{"compound": "Zr2CN", "space_group": "P4/mmm", "system": "P4/mmm order with 67% unlike pairs", "method": "PET-OMAD-S (machine-learned potential)", "energy relative to the P4mm ordering [meV/atom]": -12.46}